Simulation summary

* Sr4RuMnO8 (Cmmm), N substituting for O (next to 1 Mn), 1 in 16: hybrid DFT (HSE06) (remark: not the ground state; doubtful) spin polarisation near the Fermi level -29.93 %
* (100)-oriented RbSrCl2Br surface (P4/mbm, #127), film thickness 7.6 Å: hybrid DFT (HSE06) mean distance to the nearest neighbour 2.954 Å, distance between the film's outermost nuclei 6.643 Å, shortest distance between two atoms 2.735 Å